low quartz (silica), substitutional iron on the silicon site (Fe$_{\mathrm{Si}}$), charge -2, spin 2, about C2 symmetry, nucleus: O with 1 Si at 1.56 Å and 1 Fe at 1.95 Å, 1.95 Å from the atom with the most spin, mean of 2 alike | DFT-HSE06 | net p spin on the atom (in its PAW sphere) 0.032 electrons
baddeleyite-type hafnium oxide, substitutional cobalt on the hafnium site (Co$_{\mathrm{Hf}}$), charge -2, spin 3/2, about C1 symmetry, nucleus: O with 3 Hf at 2.09 to 2.20 Å and 1 Co at 2.27 Å, 2.27 Å from the atom with the most spin | DFT-HSE06 | net p spin on the atom (in its PAW sphere) 0.023 electrons
α-Al2O3 in R-3c, N on O's site, charge +2, spin 1/2, about C1 symmetry, nucleus: O with 4 Al at 1.88 to 2.08 Å, 2.52 Å from the atom with the most spin | DFT-HSE06 | net p spin on the atom (in its PAW sphere) 0.038 electrons